Calculated properties

## corundum-type In2O3 (No. 167), neutral missing indium atom (VIn), 30-atom supercell, O-rich conditions
MACE-MPA-0 (machine-learned potential) results
formation energy E_f: 3.48 eV

## BiSbTe3 (R3m), sheet, 2 layers
PBE+D3(BJ) results
mean NN distance: 3.057 Å
thickness between the outermost atoms: 17.57 Å
average layer spacing d_avg: 10.09 Å

## Sn2S3Se (No. 44), arsenic dopant on a sulfur site (AsS) (site 2 of 3), 1/12 substitution
r²SCAN results
lattice parameter along the a axis: 7.430 Å
unit-cell edge length b: 7.473 Å
unit-cell parameter c: 10.67 Å
average nearest-neighbor distance at the 3-coordinate dopant site: 2.728 Å
ΔV/V (per-atom volumes): 0.499 %

## In4SbP3 (No. 215), neutral missing indium atom (VIn), vs. pure elements, 32 atoms/cell
GGA-PBEsol results
formation energy E_f: 2.51 eV